CaCu2SnGeTe4 (P1), (111) surface | r2SCAN+rVV10 | surface energy per unit area: 0.4 J/m²
CuNi6O12 (P-1) | r²SCAN | V/N: 10 Å³/atom
ReGaSi (P4/nmm) | r²SCAN | bulk modulus: 221 GPa
BiSiBO5 (P31, trigonal) | HSE06 | calculated electronic band gap: 5.2 eV